surface step MoBr* + H* → Mo* + HBr* on a Mo(110) surface by harmonic transition-state theory on rev-vdW-DF2 (remark: this method missed its lab check on barriers; only an estimate, as no saddle converged) => log10(k<sub>f</sub>/s⁻¹) at 200 °C, per site at unit coverages -10.2, log10(k<sub>f</sub>/s⁻¹) at 300 °C, per site at unit coverages -5.9, log10(k<sub>f</sub>/s⁻¹) at 400 °C, per site at unit coverages -2.9
isolated neutral Ca–Ca atom pair, lowest electronic state found, spin-unrestricted by scalar-relativistic ωB97M-V (remark: unlike r2SCAN's) => number of excess majority-spin electrons at a distance of 0.25 Å 0.00, number of excess majority-spin electrons at a distance of 0.35 Å 0.00, number of excess majority-spin electrons at a distance of 2.8 Å 2
Si<sub>0.5</sub>Ge<sub>0.5</sub>(100)-(2×1), each dimer atom carrying one H, after 4.9 HCl per nm² have adsorbed, removal of one surface atom as SiCl4(g), 1.23 nm² cell by RPBE//r2SCAN+rVV10 (remark: not checked against measurements; a rebuilt layer, which a real surface needn't reach; an upper bound; one random arrangement of the alloy) => minimum removal energy over the sites sampled, any ligands coming from the surface 0.08 eV
gaseous BOF2⁺, triplet, cation of: difluorooxoboron by ωB97X-D3(BJ) => mode 1 harmonic frequency (6 modes sorted low to high) 252 cm-1, mode 2 harmonic frequency (6 modes sorted low to high) 398 cm-1, mode 3 harmonic frequency (6 modes sorted low to high) 518 cm-1, mode 4 harmonic frequency (6 modes sorted low to high) 564 cm-1, mode 5 harmonic frequency (6 modes sorted low to high) 1122 cm-1, mode 6 harmonic frequency (6 modes sorted low to high) 1775 cm-1
O-site F dopant in amorphous InGaZnO (In/Ga/Zn = 3/2/1), at an O site originally bonded to Ga at 1.84 Å, In at 2.08 Å, In at 2.11 Å, Fermi level at the conduction band minimum, against ½F2 and ½O2 by r2SCAN (remark: a learned potential made the glass; not checked against measurements; one site in one model; in a larger cell the conduction band may take its electrons; includes a lasting rearrangement of the glass) => formation energy in charge state -1 1.03 eV
CH<sub>2</sub> adsorbed on F-precovered Ir(111) with 13.6 F atoms per nm², 1.03 nm² cell by rev-vdW-DF2 (remark: this method missed its lab check on clean surfaces) => formation energy (reference species: CH<sub>4</sub>(g), H<sub>2</sub>(g)) 0.59 eV
germanium (space group Fd-3m) with a substitutional indium concentration of 1.4×10²¹ atoms/cm³ (3.12 at.%), periodic array of neutral dopants, at the undoped r2SCAN lattice, no spin-orbit coupling, conduction band edge taken at L by TASK on r2SCAN geometries (remark: the same calculation in HSE06 missed its lab check; the band edge that is followed isn't the host's outermost in this method) => theoretical bandgap shift upon doping, measured between the host-like band edges -0.113 eV
pair of neutral He and Rh atoms in vacuum, lowest electronic state found, relative to the separate atoms by scalar-relativistic CCSD(T) (remark: not checked against measurements) => interaction energy at a separation of 0.07 Å 10565.3 eV, interaction energy at a separation of 0.1 Å 6144.3 eV, interaction energy at a separation of 0.125 Å 4239.3 eV, interaction energy at a separation of 0.15 Å 3070.1 eV, interaction energy at a separation of 0.2 Å 1799.6 eV, interaction energy at a separation of 0.25 Å 1169.5 eV
an isolated pair of neutral Cl and Cd atoms, lowest electronic state found, head-on collision, by centre-of-mass energy by scalar-relativistic PBE0 (remark: not checked against measurements) => distance of closest approach at 1000 eV 0.572 Å, distance of closest approach at 3000 eV 0.3884 Å
interstitial B at the coincidence interface of NiAl(110) with bcc Ta(110), one solute atom per 0.70 nm², matched at 2:3 surface cells, rotated by 0°, Ta strained by 0.1% and 0.1% by RPBE (remark: the same calculation in r2SCAN missed its lab check; an idealized interface, with no sites tried inside the Ta; the conductor would break within itself first) => Δ(2γ_int) per solute atom in the Rice-Wang model, solute on the NiAl fracture surface (negative = embrittling) 1.73 eV
a-In–Ga–Zn–O with cation ratio In:Ga:Zn = 1:1:4, Zn atom (bonded to 4 O at 1.96 to 2.07 Å), defect-free, quenched sample 1 by HSE06 on r2SCAN geometries (remark: such values missed their lab check; a learned potential made the glass) => ⁶⁷Zn quadrupolar coupling constant C_Q 30.3 MHz
Al<sub>2</sub>O<sub>3</sub> (amorphous, 7.2 surface F per nm²), surface Al atom (bonded to F and 3 O; 1.6 Å below the adsorbate-free surface's top heavy atom) beside intact adsorbed HCl, coverage 0.90 per nm² by r2SCAN on r2SCAN+rVV10 geometries (remark: one small patch, and a learned potential made the glass; the surface is metastable, as it has a lower form; a bond of the surface opens) => net Bader charge of the aluminum atom in the ground state 2.49 e, net Bader charge of the core-ionized aluminum atom, core-hole charge included 2.96 e
clean Si(100)-p(2×2) with buckled dimers, band of the N-C stretch of CH3 bonded to N (mixed with the rock of CH3 bonded to N; N-C stretch of CH2 bonded to C and N; the higher in wavenumber of 2 such; one mode per cell) at the reacting site after the step Hf(NEtMe)4 → Hf(NEtMe)3* + NEtMe*, 1.2 nm² cell by r2SCAN+rVV10 (remark: the product may have lower forms) => ω<sub>harm</sub> 1167 cm-1
gaseous IrO2Br2, name: dibromodioxoiridium by CCSD(T)//ωB97X-D3(BJ) (remark: not checked against measurements) => adiabatic IP 9.27 eV, vertical electron affinity (VEA) 2.90 eV, electron affinity (adiabatic) 4.59 eV
Si3N4, recoiling N atom, β-Si3N4 structure, on a threefold axis, bonded to 3 Si, 182-atom cell at 0 K, kicked along [-0.01 0.26 -0.26 -1], 64° from pointing at a bonded neighbour, on a line that passes 1.5 Å from the N atom 2.4 Å ahead, one trajectory after a recoil of 17.2 eV by r2SCAN (remark: not checked against measurements) => total formation energy of the relaxed residual defects 8.38 eV
gallium arsenide, fluorine interstitial (F<sub>i</sub>), charge -1, no free-carrier scattering by r2SCAN + T-matrix and Boltzmann transport (remark: this method missed its lab check on dopants that give free carriers; the defect's scattering is probably a little low) => lattice thermal conductivity at 300 K for a defect concentration of 1 × 10¹⁷ cm⁻³ 42.5 W m-1 K-1, 300 K lattice thermal conductivity at a defect density of 1E18 cm-3 41.7 W m-1 K-1, κ<sub>ph</sub> (T = 300 K, n<sub>def</sub> = 1 × 10¹⁹ cm⁻³) 37.6 W m-1 K-1, κ<sub>L</sub> at 300 K with 1 × 10²⁰ defects/cm³ 24.1 W m-1 K-1, κ<sub>L</sub> at 300 K with 1 × 10²¹ defects/cm³ 9.44 W m-1 K-1
Al(CH3)F2 adsorbed on Al/Co-terminated CoAl(110) by r2SCAN+rVV10//rev-vdW-DF2 (remark: the same calculation in rev-vdW-DF2 missed its lab check on binding energies; some starts fell apart, so it may be short-lived; the slab's lower magnetic state isn't used) => free energy of adsorption with harmonic vibrational contributions at 200 °C and 10 Pa -0.52 eV, free energy of adsorption with harmonic vibrational contributions at 300 °C and 10 Pa -0.25 eV, free energy of adsorption with harmonic vibrational contributions at 400 °C and 10 Pa 0.01 eV
SiO<sub>2</sub>(101) surface (α-cristobalite) bearing 4.9 OH/nm² as single silanols, reaction O-H* + SiMe3(NC4H8) → O-SiMe3* + pyrrolidine (first ligand exchange), 1.63 nm² cell by rev-vdW-DF2//r2SCAN+rVV10 (remark: not checked against measurements) => adsorption energy of the reactant before it reacts (negative values mean binding) -1.01 eV, E(separated products) − E(separated reactants) -0.76 eV, reaction energy for the lowest-energy site found, between separated reactants and separated products -0.87 eV
O vacancy near the interface of SiO<sub>2</sub> on 4H-SiC, polar (0001)/(000-1) faces, 5.2 Å into the amorphous SiO2 from interface 1, the Si face, (0001), of 4H-SiC against SiO2, total charge 0, reaction: Si-Si + H2O → Si-OH + H-Si by r2SCAN+rVV10 (remark: one path at one site in one model; not checked against measurements) => relative energy of the initial state (zero: separated neutral site and H<sub>2</sub>O gas molecule) -0.34 eV, E<sub>TS</sub> − E(site⁰) − E(H<sub>2</sub>O, gas) 0.90 eV, FS energy referenced to the separated reactants, neutral site and gas-phase H<sub>2</sub>O -2.29 eV
germanium (100)-(2×1) surface, dimer dangling bonds each saturated by one H, reaction Ge-H* + ZnEt2 → Ge-ZnEt* + C2H6 (ligand exchange on a hydrogen-ended surface), 1.28 nm² cell by ωB97M-V//r2SCAN+rVV10 with a CCSD(T) cluster correction (remark: not checked against measurements) => adsorption energy of the reactant before it reacts (negative values mean binding) -0.63 eV, E(separated products) − E(separated reactants) -1.26 eV, ΔE<sub>rxn</sub> from the separated reactants to the adsorbed products, prior to desorption -1.55 eV, energy cost of desorbing the gaseous product from the surface 0.29 eV
gas-phase reaction P(NCO)3 → P(NCO)2 + NCO by a collision-limit estimate on ωB97M(2)//PBE0-D3(BJ) (remark: not checked against measurements) => upper-limit estimate of log10(k<sub>∞</sub> / s⁻¹) at T = 200 °C -21.0, upper-limit estimate of log10(k<sub>∞</sub> / s⁻¹) at T = 300 °C -14.0, upper-limit estimate of log10(k<sub>∞</sub> / s⁻¹) at T = 400 °C -9.1
anatase polymorph of TiO<sub>2</sub>, (100) film at +3% biaxial strain, space group Imma by G0W0@PBEsol on r2SCAN+rVV10 geometries (remark: not checked against measurements) => theoretical energy gap 3.97 eV
gas-phase reaction LaI3 + H2O → LaI2(OH) + HI by PBE0-D3(BJ) (remark: not checked against measurements) => reaction enthalpy change, ΔH<sub>rxn</sub> (298 K) 35.0 kJ/mol, ΔS<sub>rxn</sub> at 298 K and 1 bar 16 J/(mol K)
a-In–Ga–Zn–O with cation ratio In:Ga:Zn = 1:3:6, Ga atom (bonded to 4 O at 1.79 to 1.87 Å), defect-free, quenched sample 3 by LAK on r2SCAN geometries (remark: such values missed their lab check; a learned potential made the glass) => ⁷¹Ga quadrupolar coupling constant C_Q -15.5 MHz